Calculated properties

Within TM, the (11-20) surface of HfZr2NbN4 (R-3m) (4.8 Å film) is found to have a DOS near EF (about ±0.2 eV) of 0.671 states/eV per atom.

The (010) surface of Au4Al (Cmmm) (4.9 Å film) was studied in r2SCAN+SOC, where its DOS near EF (about ±0.2 eV) equals 0.299 states/eV per atom.

An atomically thin sheet of TaPtSe2Te2 (Pm) (1-layer-thick film) was studied in optB88-vdW (remark: doubtful: the average over energy may be far from the value at the Fermi level itself, and can even change the other way), where its DOS near EF (about ±0.2 eV) equals 0.590 states/eV per atom.

a LaRhIn2(001) slab (Cmcm) (4.0 Å thick film) was studied in GGA-PBEsol (remark: doubtful), where its DOS near EF (about ±0.2 eV) equals 1.524 states/eV per atom.

CaPd4Ga2Al (R-3m) was studied in HSEsol, where its DOS near EF (about ±0.2 eV) equals 0.315 states/eV per atom.

an ordered Hf0.5Zr0.5Zn2(100) slab (Immm) (6.4 Å thick film) was studied in r2SCAN+SOC, where its DOS near EF (about ±0.2 eV) equals 0.942 states/eV per atom.

a Sc2MnGe2(100) slab (P4/mbm) (9.8 Å thick film) was studied in r²SCAN (remark: not the ground state), where its DOS near EF (about ±0.2 eV) equals 0.530 states/eV per atom, its spin polarization P close to the Fermi level equals 9.99 % and its largest local magnetic moment (spin contribution) equals 4.202 Bohr magnetons.

Within r²SCAN, a (100) film of Ta2WB2 (about 12 Å thick (on the ordered crystal's own axes), with Ti for the outermost Ta) is found to have a DOS near EF (about ±0.2 eV) of 0.470 states/eV per atom.

Sc2Cu2Sn (Cmmm) was studied in vdW-DF3-opt1, where its DOS near EF (about ±0.2 eV) equals 0.785 states/eV per atom.

A (110) slab of NbPt4Pd2 (film thickness ~11 Å, plane indexed on the ordered lattice, Au replacing the outermost Pd atoms) was studied in GGA-PBEsol, where its DOS near EF (about ±0.2 eV) equals 0.682 states/eV per atom.

Within r²SCAN, a BaAuSn(11-20) slab (P63/mmc) (4.7 Å thick film) is found to have a DOS near EF (about ±0.2 eV) of 1.145 states/eV per atom.

a SrCu2Si2(100) slab (I4/mmm) (8.3 Å thick film) was studied in SOGGA, where its DOS near EF (about ±0.2 eV) equals 0.390 states/eV per atom.

Within GGA-PBEsol, a Mg2Ga(10-10) slab (P63/mmc) (10.8 Å thick film) (remark: doubtful) is found to have a DOS near EF (about ±0.2 eV) of 0.356 states/eV per atom.

ZrV2Ga4 (I4/mmm) was studied in HSE, where its DOS near EF (about ±0.2 eV) equals 0.251 states/eV per atom.

a MoCr3Rh4(100) slab (I4/mmm) (3.7 Å thick film) was studied in GGA-PBEsol (remark: not the ground state), where its DOS near EF (about ±0.2 eV) equals 1.690 states/eV per atom and its largest local magnetic moment (spin contribution) equals 2.699 Bohr magnetons.

Within r2SCAN+SOC, a Pd5Cu2Sb(100) slab (I4/mmm) (8.1 Å thick film) is found to have a DOS near EF (about ±0.2 eV) of 0.461 states/eV per atom.

Zr4NiCu (I422) was studied in GGA-PBEsol, where its DOS near EF (about ±0.2 eV) equals 1.038 states/eV per atom.

The (110) surface of Zr3TiRh4 (P4/mmm) (6.6 Å film) was studied in HSE, where its DOS near EF (about ±0.2 eV) equals 0.434 states/eV per atom.

Within r²SCAN, an YNi4Sn6(001) slab (I-42m) (9.3 Å thick film) is found to have a DOS near EF (about ±0.2 eV) of 0.565 states/eV per atom.

a Ti2Cr(101) slab (I4/mmm) (8.7 Å thick film) was studied in r²SCAN, where its DOS near EF (about ±0.2 eV) equals 1.501 states/eV per atom.

Within GGA-PBEsol, the (110) surface of CaY2Pd (P4/mmm) (10.0 Å film) (remark: doubtful) is found to have a DOS near EF (about ±0.2 eV) of 1.062 states/eV per atom.

Within optPBE-vdW, LaYPdCu (F-43m) is found to have a DOS near EF (about ±0.2 eV) of 0.829 states/eV per atom.

The (10-10) surface of CoSn (P63/mmc) (13.3 Å film) was studied in GGA-PBEsol, where its DOS near EF (about ±0.2 eV) equals 1.042 states/eV per atom.

Within r2SCAN+SOC, a BaAg2Bi2(100) slab (P4/nmm) (9.9 Å thick film) is found to have a DOS near EF (about ±0.2 eV) of 0.397 states/eV per atom.